Computed values

wurtzite ZnO, substitutional Sn impurity at the Zn site, [defect] = 1×10²⁰ cm⁻³, q = +2, ignoring scattering from mobile carriers by PBEsol (partly with r²SCAN force constants) + T-matrix and Boltzmann transport (remark: the same calculation in r2SCAN missed its lab check on dopants that give free carriers; the change in the bonds probably reaches beyond the atoms calculated; the longest shear waves are probably too slow) => mean rate of pure mass-difference scattering of phonons by defects at 0.5 THz 0.0087 ns⁻¹, mean rate of pure mass-difference scattering of phonons by defects at 1 THz 0.15 ns⁻¹
cubic diamond (C), substitutional Al, [defect] = 1×10²⁰ cm⁻³, q = -1, ignoring scattering from mobile carriers by PBEsol (partly with r²SCAN force constants) + T-matrix and Boltzmann transport (remark: the same calculation in r2SCAN missed its lab check on dopants that give free carriers) => mean rate of pure mass-difference scattering of phonons by defects at 4 THz 0.076 ns⁻¹, mean rate of pure mass-difference scattering of phonons by defects at 6 THz 0.44 ns⁻¹, mean rate of pure mass-difference scattering of phonons by defects at 8 THz 1.8 ns⁻¹, mean rate of pure mass-difference scattering of phonons by defects at 12 THz 21 ns⁻¹, mean rate of pure mass-difference scattering of phonons by defects at 16 THz 90 ns⁻¹, mean rate of pure mass-difference scattering of phonons by defects at 24 THz 53 ns⁻¹
3C-SiC, substitutional Fe impurity at the Si site, defect charge -1, spin moment 5 μ_B, concentration 1·10²⁰ cm⁻³, neglecting scattering by free electrons and holes by HSE06 (partly with r²SCAN force constants) + T-matrix and Boltzmann transport (remark: the same calculation in r2SCAN missed its lab check on dopants that give free carriers; leaves out scattering by the defect's spin or reorientation) => mean rate of pure mass-difference scattering of phonons by defects at 2 THz 0.070 ns⁻¹, mean rate of pure mass-difference scattering of phonons by defects at 3 THz 0.42 ns⁻¹, mean rate of pure mass-difference scattering of phonons by defects at 4 THz 1.7 ns⁻¹, mean rate of pure mass-difference scattering of phonons by defects at 6 THz 21 ns⁻¹, mean rate of pure mass-difference scattering of phonons by defects at 8 THz 96 ns⁻¹, mean rate of pure mass-difference scattering of phonons by defects at 12 THz 41 ns⁻¹
rock-salt MgO, substitutional C impurity at the Mg site, q = +2, C relaxed off-site, no electron–phonon scattering, defect density 1e20 cm⁻³ by PBEsol (partly with r²SCAN force constants) + T-matrix and Boltzmann transport (remark: the same calculation in r2SCAN missed its lab check on dopants that give free carriers) => mean rate of pure mass-difference scattering of phonons by defects at 2 THz 0.024 ns⁻¹, mean rate of pure mass-difference scattering of phonons by defects at 3 THz 0.12 ns⁻¹, mean rate of pure mass-difference scattering of phonons by defects at 4 THz 0.40 ns⁻¹, mean rate of pure mass-difference scattering of phonons by defects at 6 THz 2.1 ns⁻¹, mean rate of pure mass-difference scattering of phonons by defects at 8 THz 9.9 ns⁻¹, mean rate of pure mass-difference scattering of phonons by defects at 12 THz 14 ns⁻¹